According to LDA, Ni5Cu3In4 (P3m1) (on the lattice of Ni5Ag3In4) has a density of states within about 0.4 eV of the Fermi level of 0.685 states/eV per atom.